DFT-r2SCAN gives the rhombohedral Ir1 Si64 (10-11) surface in R-3m a WF of 4.8 eV.